{"compound": "polar orthorhombic (Pca21) HfO2 with In on 12.5% of the cation sites and Nb on 12.5% of the cation sites", "system": "zero pressure, one Hf24In4Nb4O64 SQS", "method": "r2SCAN+rVV10", "ECN of In": 6.5, "average bond length of In [Å]": 2.191, "ECN of Hf": 6.7, "average bond length of Hf [Å]": 2.129, "ECN of Nb": 6.4, "average bond length of Nb [Å]": 2.039}